{"formula": "FrZnCmTe3", "sg": "Cmcm, #63", "xc": "r2SCAN+rVV10", "nearest-neighbour Zn–Te distance [angstrom]": 2.64, "Cm–Te nearest-neighbor distance [angstrom]": 3.10, "nearest-neighbour Fr–Te distance [angstrom]": 3.88}
{"formula": "UPd2Ge2", "sg": "I4/mmm", "xc": "r2SCAN", "formation enthalpy [eV atom⁻¹]": -0.6}